Relaxed structures from a DFT study of the reaction C4H11Si* → C4H9* + H2Si* at a full inhibitor layer of butylsilane (bound by SiH3(nBu) → SiC4H11* + ½ H2; 4.7 per nm²) on bare W(110)

They can include metastable forms and reference structures, such as a clean host or a free molecule. Learned potentials proposed many of the starting structures, and made any amorphous part.

A slab (C28H77Si7W84), relaxed in r2SCAN+rVV10 with the first 42 atoms held:
196
Lattice="12.9382 0 0 -5.9863 11.47 0 0 0 30" pbc="T T F"
W 3.862 0.273 6
W 11.586 0.819 6
W 6.373 1.365 6
W 1.159 1.912 6
W 8.883 2.458 6
W 3.669 3.004 6
W -1.545 3.55 6
W 6.179 4.096 6
W 0.965 4.643 6
W 8.69 5.189 6
W 3.476 5.735 6
W -1.738 6.281 6
W 5.986 6.827 6
W 0.772 7.374 6
W 8.497 7.92 6
W 3.283 8.466 6
W -1.931 9.012 6
W 5.793 9.558 6
W 0.579 10.104 6
W -4.635 10.651 6
W 3.09 11.197 6
W 0 0 8.235
W 7.724 0.546 8.235
W 2.51 1.092 8.235
W 10.235 1.639 8.235
W 5.021 2.185 8.235
W -0.193 2.731 8.235
W 7.531 3.277 8.235
W 2.317 3.823 8.235
W 10.042 4.37 8.235
W 4.828 4.916 8.235
W -0.386 5.462 8.235
W 7.338 6.008 8.235
W 2.124 6.554 8.235
W -3.09 7.101 8.235
W 4.635 7.647 8.235
W -0.579 8.193 8.235
W 7.145 8.739 8.235
W 1.931 9.285 8.235
W -3.283 9.832 8.235
W 4.441 10.378 8.235
W -0.772 10.924 8.235
W 5.991 6.821 10.448
W -4.628 10.662 10.441
W 3.857 0.276 10.482
W 11.579 0.82 10.472
W 6.361 1.349 10.45
W 1.157 1.921 10.45
W 8.874 2.46 10.476
W 3.667 3.009 10.456
W -1.551 3.551 10.455
W 6.196 4.082 10.466
W 0.972 4.642 10.489
W 8.693 5.205 10.462
W 3.483 5.727 10.48
W -1.743 6.282 10.456
W 0.764 7.364 10.451
W 8.483 7.934 10.481
W 3.283 8.464 10.479
W -1.932 9.017 10.48
W 5.8 9.553 10.485
W 0.586 10.098 10.466
W 3.102 11.194 10.475
W 2.5 1.134 12.638
W 7.518 3.272 12.619
W 4.846 4.903 12.644
W 7.155 8.732 12.628
W 7.708 0.575 12.673
W 10.23 1.632 12.727
W 5.04 2.227 12.69
W -0.182 2.726 12.685
W 10.034 4.345 12.673
W -0.398 5.462 12.676
W 7.34 6.02 12.703
W 2.109 6.594 12.689
W -3.089 7.106 12.715
W 4.681 7.669 12.7
W -0.567 8.197 12.698
W 1.92 9.282 12.654
W -3.311 9.862 12.736
W 4.442 10.358 12.743
W -0.778 10.917 12.7
W -5.964 11.45 12.664
W 2.352 3.843 12.787
H 7.74 0.738 14.482
Si 4.041 0.794 14.536
H 10.275 1.738 14.524
H 5.104 2.156 14.524
H 10.014 4.234 14.466
H -0.341 5.593 14.482
H 7.276 5.797 14.519
Si 3.802 6.118 14.525
H 2.23 6.812 14.518
H 4.589 7.667 14.523
H -0.497 8.392 14.516
H -3.43 9.794 14.534
H -0.722 11.063 14.525
H 6.953 11.307 14.452
Si 11.958 1.263 14.583
H 2.251 3.794 14.614
Si 0.551 4.134 14.607
Si 8.993 5.628 14.576
Si -2.22 8.516 14.592
H 4.411 10.363 14.574
Si 2.749 10.797 14.561
H 4.47 3.712 16.151
H 5.871 4.737 16.167
C 3.807 0.79 16.403
C 11.779 0.929 16.441
H 9.466 3.32 16.386
C 9.1 5.455 16.449
C 4.008 5.8 16.378
H 6.549 10.382 16.395
C 2.489 10.648 16.412
C 0.436 4.283 16.482
C -2.293 8.594 16.471
H 1.403 10.55 16.519
H 2.96 0.131 16.629
H 10.734 0.642 16.593
H 2.868 8.54 16.626
H 3.472 1.799 16.662
H -0.636 4.179 16.71
C 4.899 4.585 16.651
H 0.692 5.316 16.748
H -2.827 5.797 16.704
H -3.274 8.182 16.736
H 0.8 0.095 16.834
H 3.022 5.671 16.841
H 4.442 6.708 16.808
H -1.04 6.865 16.842
H -2.332 9.643 16.774
H 8.729 0.127 16.9
H 1.167 2.289 16.906
H 7.858 3.742 16.929
H 8.407 6.157 16.926
H 4.27 9.536 16.95
H 5.859 1.079 17.025
H 11.914 1.861 17
C 8.912 4.04 17.003
H -0.625 10.873 16.975
C 6.7 11.296 16.984
H -0.234 8.391 17.092
C 3.184 9.478 17.098
C 5.019 0.408 17.249
H 2.319 3.559 17.224
C -1.192 7.875 17.242
C 1.258 3.302 17.312
C 5.114 4.28 18.132
H 5.64 3.321 18.214
C 9.385 3.92 18.449
H 6.868 5.519 18.387
H 7.185 8.942 18.382
H 9.678 1.771 18.465
H 10.454 4.165 18.491
C 6.462 10.984 18.457
H 4.141 4.138 18.619
C 2.861 9.435 18.588
H 5.411 10.711 18.6
C 4.711 0.443 18.742
C -1.508 7.791 18.732
H 1.778 9.333 18.703
C 0.858 3.293 18.784
H -4.521 10.118 18.829
H -0.204 3.025 18.861
C 5.906 5.348 18.874
H 5.374 6.299 18.897
H -2.48 7.3 18.858
H 3.282 7.338 18.931
H -2.173 11.311 18.933
H 4.448 1.467 19.023
H 8.08 2.288 19.006
C 9.144 2.536 19.034
C 7.361 9.859 18.952
H 3.116 10.403 19.037
H 12.609 0.417 19.055
H 8.88 4.674 19.063
H -1.63 8.806 19.128
H 1.722 1.344 19.192
H 0.941 4.31 19.184
H -0.387 6.002 19.179
H 4.651 8.408 19.243
C 3.565 8.314 19.333
H 6.781 0.484 19.396
H 0.54 7.486 19.393
H 0.062 10.355 19.426
C -0.449 7.037 19.522
C 1.695 2.346 19.629
C -0.131 11.413 19.61
H 2.727 2.695 19.7
H 6.102 5.054 19.907
H 7.193 9.635 20.007
H 9.475 2.469 20.073
H 3.318 8.321 20.397
H 1.304 2.259 20.645
H -0.672 7.022 20.59
H 5.635 0.06 20.672
